Calculated properties

| Formula | Space group | Case | Theory | Remark | Result |
|---|---|---|---|---|---|
| trigonal lead indium zinc phosphide (Pb3In2Zn2P4) | P-3m1 | with the lattice vectors of Pb3Ag2Zn2P4 | HSE06 | - | calculated E_gap 0.0 eV |
| trigonal NbW4Si3C8 | P3m1 | - | SCAN | - | electronic density of states near the Fermi level (within about 0.4 eV) 0.437 states/eV per atom |
| cubic Cu4Al intermetallic | P213 | under biaxial strain of +2% in the (110) plane, other dimensions fixed | r2SCAN | - | mean distance to the closest neighbouring atom 2.476 Å; shortest Al–neighbor distance in the first coordination shell 2.382 Å; d_max from Al to its first coordination shell 2.703 Å |
| tetragonal B4P3As | I-42m | - | LDA | - | hole conductivity effective mass (directional harmonic mean) 0.276 m₀ |
| tetragonal lanthanum silver selenide (LaAgSe) | P4/nmm | - | MS0 | doubtful: it includes the strain energy of another functional's geometry | ΔE_f -0.9 eV atom⁻¹ |
| La2CoNiCu2Si4 | P4mm | +3% biaxial strain in the (110) plane | r2SCAN | - | unit-cell parameter a 4.126 Å; unit-cell edge length c 9.998 Å; ρ 6.203 g/cm3; mean distance to the closest neighbouring atom 2.541 Å; shortest Cu–neighbor distance in the first coordination shell 2.468 Å; d_max from Cu to its first coordination shell 2.499 Å |
| Ga5Al3Se7S | P3m1 | +1.5% shear strain between [11-20] and [0001] | N12 | - | calculated direct band gap 0.899 eV |
| Y2CuZn4Ga3 | P-4m2 | +1% biaxial strain in the (100) plane | r2SCAN | - | electronic density of states near the Fermi level (within about 0.2 eV) 0.321 states/eV per atom; strain energy per atom 2.030 meV/atom; average in-plane stress (tensile positive) 1.768 GPa |